Calculated properties

formula & case & method & remark & isotropic average Tr(A)/3 of the ⁶⁹Ga hyperfine tensor [MHz] & gallium-69 principal hyperfine value of least magnitude [MHz] & gallium-69 principal hyperfine parameter A of intermediate magnitude [MHz] & ⁶⁹Ga hyperfine tensor eigenvalue of greatest magnitude [MHz] \\
\hline
amorphous InGaZnO4 (cooled at 3 K/ps) & Ga atom (neighbours O at 1.82, 1.87 and 1.90 Å; nearest metal Zn at 3.06 Å; 1.62 Å from the defect) with the most spin in its sphere at an O vacancy (charge +1; the missing O was bonded to 1 In, 1 Ga and 2 Zn; nearest metals Ga at 1.6 Å, In at 2.1 Å, Zn at 2.5 Å, Zn at 2.5 Å and Zn at 3.7 Å) & LAK on r2SCAN geometries & not checked against measurements; a learned potential made the glass; the isotropic part lacks core polarization; this form is never the stable one in HSE06 & 2399 & 2321 & 2325 & 2552 \\